Compound, Symmetry, Case, Method, Result
RbPmSe2, #166, -, r2SCAN+rVV10, hole eff. mass (ab plane) 0.53 m₀; hole effective mass along c 3.1 m₀
CdGa4Sb4Se, #160, -, GW (G0W0 from r2SCAN), calculated band gap Eg 0.7 eV
Y2Au3Sn, Pmm2, -, r2SCAN, interband part of Im ε(ω) at a photon energy of 3 eV 10; interband part of Im ε(ω) at a photon energy of 5 eV 7.2
Hf2TiC3, #164, -, r2SCAN, product of resistivity and electron mean free path along the least favourable axis 26.5 ×10⁻¹⁶ Ω m²
Ba3Pd2Pt7, #166, -, r2SCAN, unscreened Drude plasma energy 2.85 eV; smallest principal Drude plasma energy ħω_p 1.29 eV; first (lowest) plasmon energy 11.46 eV; negative of the ratio of the real to the imaginary part of the permittivity at 633 nm 0.02; absorptance averaged over the solar spectrum in the opaque limit 43 %; luminous transmittance of a 10 nm thick film 22 %
Sr2Co2Ge2N, C2/m, -, r2SCAN, elastic constant C44 38.9 GPa; elastic constant C55 42.8 GPa; elastic constant C66 55.9 GPa; elastic constant C15 -16.6 GPa; elastic constant C25 2.9 GPa; elastic constant C35 4.2 GPa
Cu6FeGeS8, F-43m, -, r2SCAN, shear elastic modulus 28.2 GPa; Young's modulus of elasticity 76.2 GPa; Poisson ratio 0.35; density 4.46 g/cm³; bulk modulus −V(∂P/∂V) 84.5 GPa; elastic anisotropy index Aᵁ 0.66
Ag2MnBr5, #8, -, r2SCAN+U+rVV10, nearest-neighbour Mn–Br distance 2.58 Å; nearest-neighbour Ag–Br distance 2.63 Å
Li2Sn3(P2O7)2, P-1, -, r2SCAN, number of electrons in occupied 2p states per O atom 5.0; occupied O 2p band center relative to the valence band maximum -4.04 eV
LaPdAl2, #63, -, r2SCAN, interband part of Im ε(ω) at a photon energy of 3 eV 7.1; interband part of Im ε(ω) at a photon energy of 5 eV 8.2
CsRb2KCl4, P2/m, -, r2SCAN+rVV10 shifted to the HSE06 gap, refractive index extrapolated to infinite wavelength 1.55; electronic part of the relative permittivity (εel) 2.41; refractive index n (λ = 589 nm) 1.57; Δn(λ → ∞) 0.001; 589 nm birefringence 0.001; Abbe no. 50
ScZrAg, Cmcm, -, r2SCAN, volume per atom 21 Å³ per atom
BaPtZn4, #51, -, r2SCAN, reflectance at 450 nm 54 %; reflectance at 550 nm 53 %; reflectance at 633 nm 64 %; reflectance at 650 nm 65 %
Rb2FeBr4, #2, -, r2SCAN+U+rVV10 shifted to the HSE06 gap, threshold energy for direct absorption of 1 per micrometer 3.82 eV; calculated absorption onset energy minus bandgap 0.24 eV; threshold energy for direct absorption of 10 per micrometer 4.90 eV; direct-transition absorption coefficient α(589 nm) 0.00 per μm; limiting efficiency of a 0.5-micrometre-thick solar cell based on the direct absorption spectrum 0.3 %
ScIr3B4, P63/m, 193Ir Mössbauer spectrum, r2SCAN, chemical isomer shift of Ir relative to iridium metal 0.23 mm/s
C14H14Mn2N2O16P2, #2, -, r2SCAN+rVV10, largest spin magnetic moment in an atom-centered sphere 4.20 μ_B
Zn2FeTeO6, #1, -, HSE06, maximum magnitude of the atomic-sphere moment μ(Fe) 3.43 μ_B
Cs2Mo5O16, #15, -, r2SCAN, calculated band gap Eg 3.3 eV
Y2Sc2C3, C2/m, -, r2SCAN, average Bader volume of Y 16.1 Å³; average Bader volume of Sc 11.7 Å³; average Bader volume of C 22.7 Å³
RbBaNpO4, #107, -, r2SCAN+U, volume per atom 19 Å³ per atom
BaSbF7, #14, -, r2SCAN, principal component of the electric field gradient at the barium site -11.3 ×10²¹ V/m²; asymmetry parameter η of the Ba EFG tensor 0.82; magnitude of the Ba quadrupole coupling constant 64.4 MHz; highest Ba NQR frequency 35.6 MHz; principal component of the electric field gradient at the antimony site 3.44 ×10²¹ V/m²; asymmetry parameter η of the Sb EFG tensor 0.82
Pb2OsO5(OH), #8, -, r2SCAN, mean atoms-in-molecules (AIM) charge on Pb 1.49 e; mean atoms-in-molecules (AIM) charge on Os 2.64 e; mean atoms-in-molecules (AIM) charge on O -1.04 e; mean atoms-in-molecules (AIM) charge on H 0.61 e
Sc2Ni2Pd, P4/mbm, -, r2SCAN, plasma frequency 4.06 eV; √⟨v_F²⟩ 4.30 ×10⁵ m/s; figure of merit ρ0λ 13.6 ×10⁻¹⁶ Ω m²; smallest intraband plasma frequency 3.93 eV; maximum plasma energy ħω_p 4.30 eV; product of resistivity and electron mean free path along the most favourable axis 13.1 ×10⁻¹⁶ Ω m²
Ca2NpIr3, #166, 193Ir Mössbauer parameters, r2SCAN, chemical isomer shift of Ir relative to iridium metal 1.30 mm/s